Task: estimate the DD-PBE0 on HSE06 geometries result for a vacancy–Hf defect pair (V_{N}–Hf_{Al}) in w-AlN (charge 0, spin 1, about Cs symmetry, nucleus: Al with 4 N at 1.89 to 1.93 Å, 4.82 Å from the atom with the most spin).
Answer: ²⁷Al C_Q 3.98 MHz and spin-up minus spin-down electron count in the atom's Voronoi cell 0.007 electrons